First-principles data

tetragonal F (fluorine) [I4/m, tetragonal], under 8 GPa
functional: r²SCAN+D3(BJ)
average electron effective mass: 2.12 m_e

monoclinic C20H14S2 [P21/c, monoclinic], under 3 GPa
functional: SCC-DFTB+LJ (tight binding)
remark: doubtful
average electron effective mass: 5.45 m_e

CsNaInBi [R3m]
functional: HSEsol
average electron effective mass: 0.33 m_e

monoclinic BaZrO3 (barium zirconate) [P21/m, monoclinic]
functional: LDA
average electron effective mass: 0.55 m_e

triclinic KPH [P1, triclinic], uniaxial [100] strain of +3%
functional: HSE06
average electron effective mass: 0.50 m_e

tetragonal SrMoSe4 [I41/amd, tetragonal]
functional: TASK
average electron effective mass: 0.63 m_e

Zn3SeTe2 [C222], -0.75% biaxial strain in the (001) plane
functional: PBEsol
average electron effective mass: 0.06 m_e

LiBi4Nb3O14 [C2/c]
functional: r2SCAN
average electron effective mass: 1.37 m_e

wurtzite CdTe [P63mc], +1.6% biaxial strain in the (10-10) plane
functional: GLLB-SC
average electron effective mass: 0.08 m_e
experiment: unstrained CdTe (F-43m): electron mass = 0.092 m_e (bare mass, polaron effect removed, cyclotron resonance)

orthorhombic Cs2Cu2HfTe4 [C222, orthorhombic]
functional: TASK
remark: doubtful
average electron effective mass: 0.66 m_e

monoclinic C14H4Te12 [P21, monoclinic]
functional: HSE06+D3
remark: doubtful
average electron effective mass: 5.11 m_e

monoclinic Sr2Ca2MgCdP4 [Cm, monoclinic], uniaxial [100] strain of -1%
functional: r2SCAN
average electron effective mass: 0.37 m_e

Cd2Sn3ZnO6 [P4mm]
functional: rVV10
average electron effective mass: 0.45 m_e

orthorhombic CaZnO2 [Pmmn, orthorhombic]
functional: PBEsol+U
average electron effective mass: 0.30 m_e

trigonal Na2LiTiCl6 [P-3m1, trigonal]
functional: r2SCAN
remark: doubtful
average electron effective mass: 4.26 m_e

monoclinic ZrGa2F8 [C2/m, monoclinic]
functional: PBEsol
average electron effective mass: 0.98 m_e

monoclinic C2H5N3O3 [Cc, monoclinic], under 1 GPa
functional: r²SCAN+rVV10
average electron effective mass: 2.21 m_e

Ag2InBr5 [Cmcm]
functional: PBEsol
average electron effective mass: 0.32 m_e

orthorhombic C4H6N2S2Pb [Pmmn, orthorhombic]
functional: rVV10
remark: doubtful
average electron effective mass: 0.65 m_e

C2F6Hg2O6S2 [P-1], at 1.5 GPa
functional: r²SCAN+D3(BJ)
remark: doubtful
average electron effective mass: 6.07 m_e

γ-dicalcium silicate [Pnma, orthorhombic]
functional: PBEsol
average electron effective mass: 0.54 m_e

SrSc2HfO6 [R-3]
functional: LDA
remark: doubtful
average electron effective mass: 1.53 m_e

rhombohedral Pb3Sn2O7 [R-3c, rhombohedral]
functional: PBEsol
average electron effective mass: 1.24 m_e

orthorhombic Ca2CdO3 [Immm, orthorhombic]
functional: PBEsol
average electron effective mass: 0.34 m_e

monoclinic Ge2H4O2SSe [Pc, monoclinic], under 3 GPa
functional: rVV10
average electron effective mass: 0.66 m_e

zinc blende beryllium sulfide [F-43m, cubic]
functional: PBEsol
average electron effective mass: 0.36 m_e

KLaZr2O6 [Amm2]
functional: PBEsol
remark: doubtful
average electron effective mass: 0.70 m_e

cubic Sn3As4 [P-43m, cubic], under 2 GPa
functional: r2SCAN
average electron effective mass: 0.28 m_e

Na6Si2O7 [P2/c], -1% biaxial strain in the (001) plane
functional: r2SCAN
average electron effective mass: 0.49 m_e

trigonal ordered In0.5Al0.5N [P3m1, trigonal]
functional: PBEsol
average electron effective mass: 0.14 m_e

monoclinic Ag2ZnSiS4 [Pc, monoclinic], uniaxial [001] strain of +1%
functional: PBEsol
average electron effective mass: 0.19 m_e

cubic Ca2NbIrO6 [Fm-3m, cubic]
functional: HLE17
remark: doubtful
average electron effective mass: 0.38 m_e